Compound  System  Functional  Remark  log10(k/s⁻¹) from the adsorbed state at 250 °C
a-SiO2 with a surface OH coverage of 4.1 per nm²  reaction O-[C3H9Si]* + Ru(acac)2(CO)2 → O-Ru(acac)(CO)2* + [C3H9Si]acac (Ru(acac)2(CO)2 = bis(acetylacetonato)dicarbonylruthenium) at a full inhibitor layer of (dimethylamino)trimethylsilane (bound by SiMe3(NMe2) + H* → SiC3H9* + C2H7N; 2.8 per nm²), 1.45 nm² supercell, gas pressure 10 Pa  transition-state theory on HSE06-D3(BJ)//r2SCAN+rVV10  not checked against measurements; from a constrained structure, not a true saddle; one patch of a glass that a learned potential made; the slab has a lower form; with estimated vibrations  -28.4